Calculated properties

NdNiSi2 [Cmcm], (131) surface, no spin / r2SCAN / work function 3.77 eV
intermetallic CaNiIn4 [Cmcm], (150) surface plane, no spin / r2SCAN+rVV10 / work function 3.92 eV